1. bare MgO(100), reacted hexafluorobutadiene (split into C4F5 (on Mg and O) and F (on Mg)), coverage 0.71 per nm²: r2SCAN on r2SCAN+rVV10 geometries (remark: other products may be lower) adsorption-induced vacuum level shift ΔE_vac (relative to the surface without adsorbate) 0.68 eV
2. the reaction H2O* → OH* + H* on Mo(321) precovered with 10.8 F per nm², 1.11 nm² cell: rev-vdW-DF2 (remark: not checked against measurements) surface reaction energy ΔE, each adsorbate in its own cell -0.84 eV